Within EAM (force field), Fe5AgPt3Ni (Pmm2) (remark: doubtful: the cell and its end members may not have kept one structure) is found to have an alloy formation enthalpy from the Pmmm parent compounds Fe₅Pt₄Ni and Fe₅Ag₄Ni of 30.2 meV atom⁻¹.
Fe₅Ag₃PtNi (No. 25) was studied in DFT (r2SCAN) (remark: doubtful: it includes the strain energy of another functional's geometry), where its alloy formation enthalpy from the Pmmm parent compounds Fe₅Pt₄Ni and Fe₅Ag₄Ni equals -6.370 meV atom⁻¹.